First-principles data

Calculations on the reaction Rh(hfac)(CO)2* → Rh(CF3C(O)CC(CF3)O)(CO)2* + H* on Rh(211) precovered with 1.1 hfac per nm² (1.78 nm² cell, hfac: hexafluoroacetylacetonate) with harmonic transition-state theory on optB88-vdW//rev-vdW-DF2 (remark: the same calculation in rev-vdW-DF2 missed its lab check on clean surfaces' barriers; a lower path, on which other bonds change too, may exist; may be too fast, as any rise to the separated fragments isn't counted) yield a log10 of the forward rate constant in s⁻¹ (200 °C) of -4.8, a log10 of the forward rate constant in s⁻¹ (300 °C) of -1.5, a log10 of the forward rate constant in s⁻¹ (400 °C) of 0.8 and a log10 of the reaction probability per collision from the gas (300 °C, if the layer doesn't block it) of 0.0.